Simulation summary

| formula | space group | functional | result |
|---|---|---|---|
| orthorhombic NiGe | Pnma | r²SCAN+SOC | calculated energy gap 0.00 eV |
| Na2YBiSe4 | P2/m, no. 10 | MACE-MPA-0 (machine-learned potential) | E_f -1.24 eV per atom |